Calculated properties

compound, symmetry, case, functional, remark, result
InAl3, I4/mmm, -, DFT-PBE, -, DOS within ~0.4 eV of E_F 0.407 states/eV per atom
TiSSe, P-3m1, "Br-on-S substitution, 1 of 8 replaced", r2SCAN+D3(BJ), doubtful, DOS within ~0.4 eV of E_F 0.423 states/eV per atom
Pt5Ca, P6/mmm, "Sr-on-Ca substitution, 1 of 6 replaced", DFT-PBE, -, DOS within ~0.4 eV of E_F 0.664 states/eV per atom
Zn3Pb, Pm-3m, -, DFT-PBE, -, DOS within ~0.4 eV of E_F 0.409 states/eV per atom; polycrystalline shear modulus in the Voigt-Reuss-Hill approximation 5.76 GPa; E_VRH 16.59 GPa; Poisson's ratio ν_H in the Hill approximation 0.439; polycrystalline longitudinal elastic wave velocity v_l 2.550 km/s; polycrystalline transverse sound velocity 0.840 km/s
ReVSr2O6, Fm-3m, -, DFT (r2SCAN), doubtful, DOS within ~0.4 eV of E_F 0.457 states/eV per atom; spin polarization around the Fermi energy -5.52 %; highest spin moment of any atom 1.071 Bohr magnetons
Zr2TiN3, P-3m1, "neutral Ti vacancy, 24 atoms per supercell", SCAN, -, DOS within ~0.4 eV of E_F 0.308 states/eV per atom
Ge7C, P-43m, "O-on-C substitution, 1 of 4 replaced", DFT-PBE, -, DOS within ~0.4 eV of E_F 0.206 states/eV per atom
Si2CGe, P-4m2, -, revPBE+D3(BJ), -, DOS within ~0.4 eV of E_F 0.179 states/eV per atom
Ta4C3, R3m, -, DFT-PBE, -, DOS within ~0.4 eV of E_F 0.301 states/eV per atom
Pt5La, P6/mmm, "Ba-on-La substitution, with 16.7% barium", vdW-DF-cx, -, DOS within ~0.4 eV of E_F 0.664 states/eV per atom
MoVN2, P-3m1, "neutral Mo-on-vanadium antisite defect, 36 atoms per supercell", DFT-PBEsol, -, DOS within ~0.4 eV of E_F 0.460 states/eV per atom
Ge2SiC, R3m, "P-on-Si substitution, 1 of 7 replaced", DFT (LDA), -, DOS within ~0.4 eV of E_F 0.164 states/eV per atom